First-principles data

We ran r²SCAN on NbMoCr2N2 [P4mm, #99] (under biaxial strain of -1.5% in the (001) plane, other dimensions fixed) and found that its density of states within about 0.2 eV of the Fermi level is 0.363 states/eV per atom, its energy relative to the unstrained cell is 13.65 meV/atom and its mean in-plane stress, positive in tension is -13.87 GPa.
When Ti6InSn [Pmm2] is calculated with vdW-DF-C09, the density of states within about 0.2 eV of the Fermi level is 1.023 states/eV per atom.
When ScZr2Au3Al3 [Amm2, #38] ((001) biaxial strain, ε = +2%) is calculated with r²SCAN, the density of states within about 0.2 eV of the Fermi level is 0.398 states/eV per atom, the energy relative to the unstrained cell is 9.607 meV/atom and the mean in-plane stress, positive in tension is 3.932 GPa.
We ran rev-vdW-DF2 on an isolated sheet of Cd2SeTe and found that its density of states within about 0.2 eV of the Fermi level is 0.207 states/eV per atom.
When Au2BiSe [R-3m, #166] is calculated with vdW-DF3-opt2, the density of states within about 0.2 eV of the Fermi level is 0.451 states/eV per atom and the mean Fermi velocity is 7.698 10⁵ m/s.
When Cr3Ru7 [C2/m, #12] is calculated with HSE, the density of states within about 0.2 eV of the Fermi level is 0.781 states/eV per atom.
When TaRu [P4/mmm, #123] ((100) biaxial strain, ε = -0.5%) is calculated with LDA, the density of states within about 0.2 eV of the Fermi level is 0.992 states/eV per atom, the mean Fermi velocity is 5.030 10⁵ m/s, the energy relative to the unstrained cell is 0.959 meV/atom and the mean in-plane stress, positive in tension is -1.824 GPa.
We ran GGA-PBEsol on Mn2CoInN [P4/mmm] and found that its density of states within about 0.2 eV of the Fermi level is 0.920 states/eV per atom, its spin polarisation near the Fermi level is -17.59 %, its largest spin moment on one atom is 1.577 μB, its magnetocrystalline anisotropy (positive for an easy axis) is 0.010 meV/atom, its magnetocrystalline anisotropy per volume (positive for an easy axis) is 0.141 MJ/m³ and its orbital moment of the most magnetic element is 0.009 μB.